Calculated properties

Task: estimate the PET-OMat-S (machine-learned potential) result for Hg3ZnSSe3 (R3m).
Answer: Voigt–Reuss–Hill shear modulus 16.80 GPa, VRH-averaged elastic modulus E 44.87 GPa, elastic stiffness constant C11 73.82 GPa, elastic stiffness constant C12 35.00 GPa, elastic stiffness constant C13 28.23 GPa and elastic stiffness constant C33 79.02 GPa

Q: What does B3LYP give for antifluorite Li2Te (under 0.5 GPa)?
A: The calculated lowest direct bandgap is 4.583 eV.

Task: estimate the MACE-MPA-0 (machine-learned potential) result for Co2BeO3 (Imm2, no. 44) (remark: not the ground state; without LO-TO splitting).
Answer: highest phonon wavenumber at q = 0 (without LO–TO splitting) 646 1/cm

Task: estimate the PBE result for rutile HfO2 (under 6 GPa).
Answer: lowest Γ-point phonon frequency excluding acoustic modes (imaginary reported as negative) 95.93 1/cm and mean electronic dielectric constant ε∞ 4.645
Measurements on HfO2 (phase not stated) at ambient pressure find an electronic permittivity of 4 (from refractive index squared).

Q: What does PBEsol give for CoF2 (P42/mnm) (remark: without LO-TO splitting)?
A: The highest phonon wavenumber at q = 0 (without LO–TO splitting) is 465 1/cm.

Task: estimate the r²SCAN result for ZrHfN2 (Pmmn, no. 59) ((001) plane strained biaxially by +2%).
Answer: longest Hf bond length in the first coordination shell 2.294 angstrom and strain perpendicular to the (001) plane -1.030 %

Q: What does PBEsol give for BiNa3SbCl9 (P3m1, no. 156) (remark: doubtful: it includes the strain energy of another functional's geometry)?
A: The formation energy from the elements is -1.26 eV per atom.

Task: estimate the vdW-DF-C09 result for AlCuGeSe4 (I-4, no. 82) ((100) plane strained biaxially by -2%).
Answer: calculated lowest direct bandgap 1.010 eV